Computed values

Compound & Symmetry & Theory & E_f [eV per atom] \\
\hline
PbCu3S2Se2 & Fmm2 & SevenNet-l3i5 (machine-learned potential) & -0.2 \\